crystal & space group & system & method & electronic density of states near the Fermi level (within about 0.2 eV) [states/eV per atom] \\
\hline
Y$_{3}$CoTe & #11 & (110) face, thickness t = 10.4 Å & PBEsol & 1.005 \\